DFT results

Lu$_2$NiSi$_3$ [P$\bar{6}$m2] was studied in PET-OMat-S (machine-learned potential) (remark: without LO-TO splitting), where its highest Γ-point phonon frequency equals 448 cm⁻¹.